DFT results

PBEsol gives Eu4SSeTe2 (P4/mmm, No. 123) (1 + 1 superlattice) a formation energy from the elements of -1.9 eV atom⁻¹.

PBEsol predicts that In2B2N2SbAs (R3m) (2 + 2 superlattice) has a formation energy from the elements of 0.0 eV atom⁻¹.

PBE gives PdIrCo<sub>2</sub>Si<sub>4</sub> (Pm) (superlattice period 2 + 2) a formation energy from the elements of -0.6 eV atom⁻¹.

rSCAN gives Ga3AlP2Sb2 (Cm) (remark: doubtful: it includes the strain energy of another functional's geometry) a formation energy from the elements of -0.3 eV atom⁻¹.

vdW-DF-C09 predicts that WVSeSTe<sub>2</sub> (P3m1) (superlattice period 2 + 2) has a formation energy from the elements of -0.5 eV atom⁻¹.

SCAN gives anti-CdI2-type Ag<sub>2</sub>F (remark: doubtful: it includes the strain energy of another functional's geometry) a formation energy from the elements of -0.8 eV atom⁻¹. Experimentally, it has a formation enthalpy of -211 kJ/mol (298.15 K).

PBEsol predicts that CsK3Hg4Sb4 (P2/m) (remark: doubtful: it includes the strain energy of another functional's geometry) has a formation energy from the elements of -0.4 eV atom⁻¹.

optB88-vdW gives Cu2ScGaO4 (P-6m2) (2 + 2 superlattice) (remark: doubtful: it includes the strain energy of another functional's geometry) a formation energy from the elements of -2.1 eV atom⁻¹.

BLYP gives Cd<sub>2</sub>MgZnO<sub>4</sub> (P-4m2) (superlattice period 1 + 1) (remark: doubtful: it includes the strain energy of another functional's geometry) a formation energy from the elements of -1.6 eV atom⁻¹.

PBEsol predicts that RbLiSe (P4/nmm) has a formation energy from the elements of -1.2 eV atom⁻¹.

PBE gives HfTiGe<sub>2</sub> (Pmma) (remark: doubtful: it includes the strain energy of another functional's geometry) a formation energy from the elements of -0.4 eV atom⁻¹.

PBEsol predicts that AlZnFe<sub>2</sub>Co<sub>4</sub> (P4/mmm) (superlattice period 2 + 2) has a formation energy from the elements of -0.2 eV atom⁻¹.